We ran r²SCAN on Zn₃SSeTe (space group Cm, No. 8) (sheared by +3.38% between the [001] and [010] axes) and found that its average nearest-neighbor distance is 2.406 Å, its d_min(Se–first shell) is 2.456 Å and its longest Se–neighbour distance in the first coordination sphere is 2.483 Å.
When Ti2RhPtGa2 (space group P-6m2) (+2.4% biaxial strain in the (0001) plane, other dimensions held) is calculated with r²SCAN, the average nearest-neighbor distance is 2.595 Å, the d_min(Ti–first shell) is 2.597 Å and the longest Ti–neighbour distance in the first coordination sphere is 2.934 Å.
When EuTi2Ir2 (space group I4/mmm) (on the lattice of CaTi2Ir2) is calculated with GGA-PBEsol, the average nearest-neighbor distance is 2.664 Å and the mean distance between the europium site and the 16 closest atoms is 3.328 Å.
We ran r²SCAN on AuMgCsSe₂ (space group Cmme, No. 67) (cell parameters taken from CsMgAuTe₂) and found that its average nearest-neighbor distance is 2.813 Å and its mean distance between the selenium site and the 3 closest atoms is 2.589 Å.
We ran r²SCAN on AuRbF₆ (space group R3̄m, No. 166) (cell parameters taken from CsAuF₆) and found that its average nearest-neighbor distance is 2.062 Å.
We ran r²SCAN on Bi₃GaIn₂Cd₃S₃ (space group Cm, No. 8) (cell parameters taken from Cd₃In₂GaSb₃S₃) and found that its average nearest-neighbor distance is 2.540 Å and its mean distance between the bismuth site and the 4 closest atoms is 2.765 Å.
When germanium monohydride (space group R3̄m, No. 166) (cell parameters taken from SiH) is calculated with r2SCAN+D3(BJ), the average nearest-neighbor distance is 1.526 Å and the mean radius of the first coordination shell around the germanium site is 1.526 Å.
We ran HSE on ordered LiCl₀.₇₅Br₀.₂₅ (space group Pm3̄m, No. 221) (under biaxial strain of +2.4% in the (001) plane, other dimensions fixed) and found that its average nearest-neighbor distance is 2.608 Å, its d_min(Li–first shell) is 2.608 Å and its longest Li–neighbour distance in the first coordination sphere is 2.670 Å.
We ran r²SCAN on Al₄Co₆NbTa (space group I4/mmm, No. 139) (under biaxial strain of -2.25% in the (001) plane, other dimensions fixed) and found that its average nearest-neighbor distance is 2.440 Å, its d_min(Ta–first shell) is 2.642 Å and its longest Ta–neighbour distance in the first coordination sphere is 2.721 Å.
We ran r²SCAN on LiO₈ (space group Cm, No. 8) (sheared by +4.5% between the [010] and [100] axes) (remark: doubtful: two programs disagree under PBEsol) and found that its average nearest-neighbor distance is 1.315 Å, its d_min(O–first shell) is 1.210 Å and its longest O–neighbour distance in the first coordination sphere is 1.235 Å.
When Ga₂SSe₂ (space group I4₁md, No. 109) is calculated with r²SCAN (remark: doubtful: two programs disagree under PBEsol), the average nearest-neighbor distance is 2.306 Å.
We ran r2SCAN+rVV10 on NiPSe (space group P3m1, No. 156) (cell parameters taken from NiPTe) and found that its average nearest-neighbor distance is 2.329 Å and its mean distance between the selenium site and the 3 closest atoms is 2.415 Å.
When Sr₃SSe₂ (space group P3̄m1, No. 164) (+1% uniaxial deformation along [11̄00], cell otherwise fixed) is calculated with HSE, the average nearest-neighbor distance is 3.090 Å, the d_min(S–first shell) is 3.055 Å and the longest S–neighbour distance in the first coordination sphere is 3.074 Å.
When BaZnGa (space group P63/mmc) (on the lattice of SrZnGa) is calculated with r²SCAN, the average nearest-neighbor distance is 2.850 Å and the mean distance between the barium site and the 12 closest atoms is 3.366 Å.
When Cd₄MgSeTe₄ (space group Imm2, No. 44) (cell parameters taken from MgZn₄SeTe₄) is calculated with r²SCAN, the average nearest-neighbor distance is 2.620 Å and the mean distance between the cadmium site and the 4 closest atoms is 2.645 Å.
We ran r²SCAN on Sb5AlN3P3 (space group P3m1) (on the lattice of In5AlN3P3) and found that its average nearest-neighbor distance is 2.257 Å and its mean radius of the first coordination shell around the antimony site is 2.346 Å.
We ran HSE06+D3 on AlInTe₃ (space group P2₁/m, No. 11) (sheared by +1.2% between the [010] and [001] axes) and found that its average nearest-neighbor distance is 2.687 Å, its d_min(Al–first shell) is 2.542 Å and its longest Al–neighbour distance in the first coordination sphere is 2.677 Å.
We ran GGA-PBEsol on VCu (space group Pmma) (on the lattice of VPt) and found that its average nearest-neighbor distance is 2.633 Å and its mean distance between the copper site and the 12 closest atoms is 2.691 Å.
When Pd (space group Fm-3m) (+1.6% uniaxial strain along [111], other dimensions held) is calculated with r²SCAN, the average nearest-neighbor distance is 2.764 Å, the d_min(Pd–first shell) is 2.764 Å and the longest Pd–neighbour distance in the first coordination sphere is 2.793 Å.
We ran r²SCAN on CuRhZr₄ (space group Cmmm, No. 65) (cell parameters taken from Ti₄RhCu) and found that its average nearest-neighbor distance is 2.640 Å and its mean distance between the zirconium site and the 14 closest atoms is 2.900 Å.
We ran r²SCAN on Au₃V₂Nb₂ (space group P3m1, No. 156) (remark: not the ground state; doubtful) and found that its average nearest-neighbor distance is 2.595 Å, its cell parameter a is 5.286 Å, its c lattice constant is 4.957 Å, its nearest-neighbor distance averaged over Nb atoms is 2.559 Å and its nearest-neighbor distance averaged over V atoms is 2.564 Å.
When LaGeN₂F (space group Cmcm, No. 63) (-2.4% uniaxial deformation along [100], cell otherwise fixed) is calculated with HSE, the average nearest-neighbor distance is 2.035 Å, the d_min(F–first shell) is 2.587 Å and the longest F–neighbour distance in the first coordination sphere is 3.222 Å.
We ran r²SCAN on NiAuBi2 (space group P-3m1) (on the lattice of NiAuSn2) and found that its average nearest-neighbor distance is 2.641 Å and its mean distance between the bismuth site and the 6 closest atoms is 2.730 Å.
When ordered Hg₀.₈Zn₀.₂S (space group I4̄m2, No. 119) (cell parameters taken from Cd₄ZnS₅) is calculated with r²SCAN, the average nearest-neighbor distance is 2.486 Å and the mean distance between the mercury site and the 4 closest atoms is 2.542 Å.